First-principles data

Formula & Space group & Case & Method & Result \\
\hline
ordered In0.5Ga0.5N & R-3m & - & PBE & K_0 178 GPa \\
CdZn2S3 & P3m1 & +1.2% biaxial strain in the (0001) plane & PBE & ε_s 10.2 \\
MgSn2ZnO4 & P4mm & - & PBE+D3(BJ) & ΔH_f -1.55 eV per atom \\
ordered YSc0.5In0.5N2 & R3m & - & PET-MAD-S 1.6+D3(BJ) (machine-learned potential) & K_0 170 GPa \\